DFT results

With rVV10, we obtain for AsB3 [Cm] a ΔH_f of 0.64 eV/atom. Calculations on Ga5AlP6 [Cm] with HSE06@PBE yield a calculated electronic band gap of 2.33 eV. Calculations on GeHf5N8 [Pm] with PET-MAD-S 1.6 (machine-learned potential) yield a VRH shear modulus G of 40.82 GPa, an E_VRH of 109.6 GPa, a ν_VRH of 0.343, an isotropic aggregate V_P of 4.510 km/s, a transverse wave speed c_T in a polycrystalline solid of 2.205 km/s and a θ_D from the mean sound velocity of 297.6 K. Calculations on Ba2LaNbO6 [C2/m] with AM05 yield a conduction-band effective mass of 0.75 mₑ. With PET-OMAD-S (machine-learned potential), we obtain for AlB2 [P6/mmm] an average volume per atom of 8.5 Å^3/atom. With PBEsol, we obtain for AgBiNb2O6 [Pmm2] (lattice parameters set to AuBiNb2O6 values) an average nearest-neighbor distance ⟨d_NN⟩ of 2.047 Å and an average of the 16 shortest interatomic distances from the Ag site of 2.990 Å. Calculations on W3Mo [P2/m] (-2.4% biaxial strain in the (100) plane) with PBEsol yield a N(E) within ~0.2 eV of E_F of 0.496 states/eV per atom and a mean magnitude of the group velocity on the Fermi surface of 7.385 10⁵ m/s. Calculations on Pd2GeSi [P4/mmm] with MACE-MPA-0 (machine-learned potential) (remark: doubtful: it relaxed to a cell whose proportions differ from the given one's by over 8%) yield a ΔH_f of -0.31 eV/atom. With PW91, we obtain for C3Si5 [Amm2] (remark: doubtful: it includes the strain energy of another functional's geometry) a ΔH_f of 0.48 eV/atom. With TPSS, we obtain for TaPO [P21/c] a calculated electronic band gap of 0.00 eV. With PBE, we obtain for TiCrMn [Amm2] a magnetization M of 0.00 μ_B/atom. With MACE-MPA-0+D3(BJ) (machine-learned potential), we obtain for GaAl6P7 [R3m] a bulk elastic modulus of 99 GPa. With GFN1-xTB (tight binding), we obtain for WMoS4 [P-6m2] (under biaxial strain of +2% in the (0001) plane) a strain energy per atom of 8.922 meV/atom and an avg. in-plane stress (+ = tension) of 3.989 GPa. With PBEsol, we obtain for Zr2CoCu [Pm] an average volume per atom of 16.4 Å^3/atom. With PBE+U, we obtain for KNiGeO4 [Cc] a magnetization M of 0.00 μ_B/atom. With PBE+U, we obtain for Gd2Co9C6 [P6/mmm] a magnetization M of 0.81 μ_B/atom. With PBEsol, we obtain for Ti2CdSi [P4/mmm] a density of 6.142 g/cc and an average nearest-neighbor distance ⟨d_NN⟩ of 2.821 Å. With r2SCAN, we obtain for TiGe [F-43m] a ΔE relative to P63/mmc of 577.5 meV/atom. With EAM (force field), we obtain for AuAg [P-6m2] an average volume per atom of 16.8 Å^3/atom. With PBE+D3(BJ), we obtain for PbMgSSe [P-6m2] a conduction-band effective mass of 0.39 mₑ. Calculations on MgLi [Pm-3m] (on the lattice of MgAu) with PBE yield a N(E) within ~0.2 eV of E_F of 0.385 states/eV per atom and a mean magnitude of the group velocity on the Fermi surface of 9.092 10⁵ m/s. With PBEsol, we obtain for Pb2FeSe2Te [P3m1] a magnetization M of 0.63 μ_B/atom. With PBE+D3(BJ), we obtain for AlBNSb [P-6m2] a softest optical mode frequency at q = 0 (negative if unstable) of -243.3 cm-1. Calculations on Ti3Ta3Al2C4 [P3m1] with PBE yield a ΔH_f of -0.73 eV/atom. With rigid-ion Morse (force field), we obtain for Sr2TiSnO6 [Fm-3m] (-0.8% [110] uniaxial strain) an average volume per atom of 12.7 Å^3/atom. Calculations on Ga8Te2Se3S3 [P3m1] with revPBE+D3(BJ) yield a conduction-band effective mass of 0.11 mₑ. Calculations on TaNbN2 [Cm] (-1% biaxial strain in the (010) plane) with PBEsol yield an average volume per atom of 12.6 Å^3/atom. With EAM (force field), we obtain for Ag2CoAl [P4/mmm] an average volume per atom of 15.5 Å^3/atom. Calculations on NbWSSe3 [P3m1] (under biaxial strain of -1% in the (0001) plane) with GFN1-xTB (tight binding) yield an average volume per atom of 17.5 Å^3/atom. With Stillinger-Weber (force field), we obtain for HgZnSSe [R3m] (uniaxial strain ∥ [0001]: -3.6%, transverse dimensions constant) a strain energy per atom of 11.55 meV/atom and a uniaxial stress (+ tensile, − compressive) of -4.396 GPa. With PBEsol, we obtain for Ta2NbWC3 [R3m] (pressure: 10 GPa) a N(E) within ~0.2 eV of E_F of 0.209 states/eV per atom. Calculations on CrNbHfN3 [P3m1] with PET-OMat-S (machine-learned potential) (remark: not the ground state) yield a bulk elastic modulus of 229 GPa.